the bcc K (110)/cubic BAs (110) interface was studied in r2SCAN+rVV10 (remark: this method failed a lab check: work of separation), where its work per unit area to separate the interface into two free surfaces equals 0.818 J m-2.

Within r2SCAN+rVV10, F-43m AlSb(110) on R-3m TlSbTe2(10-14) is found to have a work per unit area to separate the interface into two free surfaces of 0.744 J m-2, a minimum interfacial distance of 2.67 Å and an interface dipole of 0.413 eV.

the orthorhombic Te2SO7 (010)/trigonal CaCd2Sb2 (10-11) interface was studied in r2SCAN+rVV10, where its work per unit area to separate the interface into two free surfaces equals 0.306 J m-2, its minimum interfacial distance equals 2.32 Å and its interface dipole equals 0.571 eV.

Within r2SCAN+rVV10, the trigonal PtSe2 (0001)/c-BN (110) interface (remark: this method failed a lab check: work of separation) is found to have a work per unit area to separate the interface into two free surfaces of 0.320 J m-2.

Within r2SCAN+rVV10, Pna21 ZnSiN2(010) on Fm-3m Ar(100) is found to have a work per unit area to separate the interface into two free surfaces of 0.207 J m-2, a minimum interfacial distance of 2.99 Å and an interface dipole of 0.640 eV.

the hexagonal WC (10-10)/cubic TiN (100) interface was studied in r2SCAN+rVV10, where its work per unit area to separate the interface into two free surfaces equals 2.28 J m-2, its minimum interfacial distance equals 2.14 Å and its work function of the film minus that of the substrate equals 2.78 eV.

Within r2SCAN+rVV10, the tetragonal Hf2Ge (101)/fcc Cu (111) interface, coincidence cell 3 is found to have a work per unit area to separate the interface into two free surfaces of 3.01 J m-2, a minimum interfacial distance of 2.37 Å and a work function of the film minus that of the substrate of -1.42 eV.

the cubic ZrC (100)/tetragonal Cr5B3 (001) interface was studied in r2SCAN+rVV10, where its work per unit area to separate the interface into two free surfaces equals 4.16 J m-2, its minimum interfacial distance equals 2.09 Å and its work function of the film minus that of the substrate equals -0.281 eV.

the monoclinic TaSb2 (001)/hexagonal CdS (11-20) interface, coincidence cell 2 was studied in r2SCAN+rVV10 (remark: this method failed a lab check: work of separation), where its work per unit area to separate the interface into two free surfaces equals 1.58 J m-2.

the orthorhombic Ir2Si (010)/tetragonal InGaSb2 (100) [zincblende (110)] interface was studied in r2SCAN+rVV10 (remark: this method failed a lab check: work of separation), where its work per unit area to separate the interface into two free surfaces equals 2.38 J m-2.

Within r2SCAN+rVV10, the orthorhombic GaO2H (100)/cubic Mg2Ge (111) interface is found to have a work per unit area to separate the interface into two free surfaces of 0.850 J m-2, a minimum interfacial distance of 2.03 Å and an interface dipole of -0.143 eV.

Within r2SCAN+rVV10, the cubic Si (100)/tetragonal Sr4P2O (001) interface is found to have a work per unit area to separate the interface into two free surfaces of 1.39 J m-2, a minimum interfacial distance of 2.29 Å and an interface dipole of 2.03 eV.